First-principles data

At the HSE06 hybrid DFT level, triclinic Pt2TeSCl4 (space group P1) (remark: doubtful: it includes the strain energy of another functional's geometry) shows an energy of mixing from PtTeCl2 and PtSCl2 in the P-1 structure of 10.68 meV/atom.